monoclinic Ge2Si2WZr in C2/m was studied in SOGGA (remark: doubtful: it includes the strain energy of another functional's geometry), where its E_form equals -0.40 eV per atom. Within DFT-r2SCAN, tetragonal BGaLi2S4 in I-4 is found to have a hole effective mass (harmonic mean over directions) of 0.579 m_0. orthorhombic Ag3AuLa2 in Pmm2 (pressure: 4 GPa) was studied in DFT-HSE06, where its calculated E_gap equals 0.00 eV. orthorhombic Al2AsS3Sc2 in Imm2 was studied in r²SCAN+rVV10, where its electronic density of states near the Fermi level (within about 0.4 eV) equals 0.502 states/eV per atom and its mixing enthalpy with respect to I4/mmm Sc4AsS3 and I4/mmm Al4AsS3 equals 98.55 meV atom⁻¹. Within mBEEF, trigonal Be6OS5 in P31m is found to have a volume of 12.9 A^3/atom. Within r²SCAN+D3(BJ), tetragonal BiLiOSe in P4/nmm ((001) biaxial strain, ε∥ = -2.25%, ε⊥ = 0) (remark: without LO-TO splitting) is found to have a highest-frequency Γ mode without LO–TO splitting of 509 cm-1. Within DFT-r2SCAN, monoclinic NiPd3V8 in C2/m is found to have an average distance between Pd and its 12 nearest neighbours of 2.697 Å and an average distance between Ni and its 12 nearest neighbours of 2.681 Å. rhombohedral ordered Sn0.25Ge0.75 in R-3m (under uniaxial strain of +3% in the [11-20] direction) was studied in DFT-r2SCAN (remark: without LO-TO splitting), where its highest-frequency Γ mode without LO–TO splitting equals 275 cm-1. Within DFT-HSE06, monoclinic CGeSi2 in Cm is found to have an E_form of 0.32 eV per atom. Within M08-SO, cubic AgAlCl6Cs2 in Fm-3m is found to have a calculated E_gap of 6.70 eV. Within DFT-r2SCAN, monoclinic NiV4 in C2/m is found to have a minimum first-shell distance around Ni of 2.464 Å and a maximum first-shell bond length around nickel of 2.956 Å. Within DFT-r2SCAN, cubic ordered Cd0.75Zn0.25Se in P-43m (pressure: 10 GPa) is found to have a lattice parameter along the a axis of 5.750 Å, a crystallographic density Dx of 6.277 g/cc, an average nearest-neighbour interatomic distance of 2.426 Å and a Cd-site bond length averaged over the 4 nearest neighbours of 2.536 Å. Within GFN1-xTB (tight binding), trigonal GaIn5P6 in P3m1 (remark: without LO-TO splitting) is found to have a highest-frequency Γ mode without LO–TO splitting of 362 cm-1. Within r²SCAN+D3(BJ), orthorhombic AsCa2LiNaP in Pmm2 (1/1 superlattice) (remark: doubtful) is found to have an electron effective mass of 0.59 m_0. RuO4 in I-42m (at 3 GPa) was studied in vdW-DF-C09, where its lowest q = 0 optical phonon frequency ν_opt (minus sign if imaginary) equals 144.7 cm-1. Within r²SCAN+D3(BJ), inverse perovskite InNSc3 (under uniaxial strain of -2% in the [111] direction) is found to have a calculated E_gap of 0.00 eV.